amorphous form of InGaZnO4, Ga atom (bonded to 5 O; 2.79 Å from the defect) at interstitial H (charge -1; as H on metal; nearest metals In at 1.9 Å, In at 1.9 Å, Ga at 2.8 Å, Ga at 2.8 Å and Zn at 3.2 Å)
functional: LAK on r2SCAN geometries
remark: such values missed their lab check; a learned potential made the glass; usually not the lowest form at this charge; includes a lasting rearrangement of the glass
quadrupole coupling C_Q of ⁷¹Ga: 11.5 MHz

the gas-phase reaction GaCl2(NEtMe) → GaHCl2 + MeN=CHMe
functional: transition-state theory on PBE0-D3(BJ)
remark: not checked against measurements
log10 of the high-pressure rate constant in s⁻¹ (200 °C): -5.1
log10 of the high-pressure rate constant in s⁻¹ (300 °C): -1.9
log10 of the high-pressure rate constant in s⁻¹ (400 °C): 0.3

fluorosilicate glass (SiOF) with 7% F (modelled as Si36F8O68), one NO molecule, at one cell's lowest site, centred 3.12 Å from the nearest atom of the undisturbed glass, closest contact N to O 2.91 Å
functional: rev-vdW-DF2 on r2SCAN+rVV10 geometries
remark: not checked against measurements; the glass is a bond-switching model; the search can miss sites where the gas takes an electron or reacts
solution energy (from the free gas, negative if bound): -0.31 eV

cleavage of hydrogen from surface-bound CH3CH2CH2CH3, with CH3CH2CH2CH2 and H both staying adsorbed, on Al3Ti(110) terminated by aluminum
functional: optB88-vdW//rev-vdW-DF2
remark: the same calculation in rev-vdW-DF2 missed its lab check
activation barrier from the adsorbed reactant: 1.70 eV
energy of the transition state relative to the gas-phase reactant: 1.27 eV